Computed values

Q: What does RPBE//r²SCAN+rVV10 give for the etch step (*O)SiF3 + HF(g) → *OH + SiF4(g) (HF breaking the last Si-O back bond, with a neighbouring group of the surface as the proton's relay; once the site has reacted with 2 HF) on (10-10) α-quartz SiO<sub>2</sub> bearing 7.6 vicinal OH groups per nm² (A<sub>cell</sub> = 1.31 nm²) (remark: r2SCAN+rVV10 missed its lab check on barriers; a higher saddle may lie on the way; other bonds change too; the saddle covers only a later part of the step)?
A: The activation barrier (from the adsorbed state) is 1.02 eV and the transition-state energy (relative to the separated reactants) is 0.86 eV.